[r2SCAN meta-GGA] Ir12Ba7B12 (space group R-3m): D(E_F) = 0.24 per eV per atom
[r2SCAN meta-GGA] Cd4LaSr3 (space group P4/mmm): D(E_F) = 0.69 per eV per atom
[r2SCAN meta-GGA] Cu2Ni6N (space group Fm-3m): D(E_F) = 0.68 per eV per atom
[r2SCAN meta-GGA] Ba3Ag4Zn4 (space group Immm): D(E_F) = 0.58 per eV per atom
[r2SCAN meta-GGA] Pd3LaSi (space group P4mm): D(E_F) = 0.55 per eV per atom
[r2SCAN meta-GGA] PdIr2Hf (space group P4/mmm): D(E_F) = 0.56 per eV per atom
[r2SCAN meta-GGA] Ni4MoTi5 (space group P4/mmm): D(E_F) = 0.90 per eV per atom
[r2SCAN meta-GGA] AlY2 (space group Cmcm): D(E_F) = 0.80 per eV per atom
[r²SCAN+rVV10] GaZr2Te4 (space group P2/m): D(E_F) = 0.40 per eV per atom
[r²SCAN+rVV10] Y2La3Se6 (space group R-3m): D(E_F) = 0.39 per eV per atom
[r2SCAN meta-GGA] ReY3B7 (space group Cmcm): D(E_F) = 0.30 per eV per atom
[r2SCAN meta-GGA] Pd4Pt7Sb (space group C2/m): D(E_F) = 1.16 per eV per atom
[r2SCAN meta-GGA] Sn12Pt4Y (space group Im-3): D(E_F) = 0.47 per eV per atom
[r2SCAN meta-GGA] Sc4AsTe2S (space group P2/m): D(E_F) = 0.47 per eV per atom
[r2SCAN meta-GGA] CuTiGe (space group Pnma): D(E_F) = 0.59 per eV per atom
[r2SCAN meta-GGA] Zn11AgY (space group C2/m): D(E_F) = 0.24 per eV per atom
[r2SCAN meta-GGA] AgPd6Sc5 (space group Immm): D(E_F) = 0.61 per eV per atom
[r2SCAN meta-GGA] Rh6CrV (space group P-6m2): D(E_F) = 0.78 per eV per atom
[r2SCAN meta-GGA] TaCe2S6 (space group P2_1/c): D(E_F) = 0.72 per eV per atom
[r2SCAN meta-GGA] Al7Ga4Pu3 (space group C2/m): D(E_F) = 0.54 per eV per atom
[r2SCAN meta-GGA] NbSb2 (space group I4/mcm): D(E_F) = 0.63 per eV per atom
[r2SCAN meta-GGA] MoWTi2C3 (space group Cm): D(E_F) = 0.34 per eV per atom
[r2SCAN meta-GGA] Ga9ScY2 (space group P4/mmm): D(E_F) = 0.42 per eV per atom
[r2SCAN meta-GGA] PbTi4S8 (space group R-3m): D(E_F) = 0.48 per eV per atom